Computed values

| Compound | System | Method | Remark | Result |
|---|---|---|---|---|
| a-SiO2 surface, OH coverage 4.1 nm⁻² | reaction O-H* + SiMe3(OEt) → O-SiMe3* + EtOH (first ligand exchange), cell cross-section 1.45 nm² parallel to the surface | ωB97M-V//r²SCAN+rVV10 | r2SCAN+rVV10 missed its lab check on barriers; one patch of a glass that a learned potential made | activation energy from the adsorbed state 1.27 eV; ETS relative to separated reactants 0.23 eV; reverse barrier height with respect to the products in their adsorbed state 1.39 eV |
| silicon (100)-(2×1) surface whose dimers each carry one NH2 and one H, with NH2 always on the same side of the row | etch step (*Si)2(*SiH)Si(NH2) + HF(g) + H2O(g) → (*Si)(*SiH)SiF(NH2) + *SiH + H2O(g) (HF breaking the Si-Si back bond, with H2O as the proton's relay), computational cell spanning 1.18 nm² in the surface plane | RPBE//r²SCAN+rVV10 | r2SCAN+rVV10 missed its lab check on barriers | activation energy from the adsorbed state 2.27 eV; TS energy relative to isolated reactants 1.68 eV; energy barrier for the back reaction from the adsorbed product complex 1.85 eV |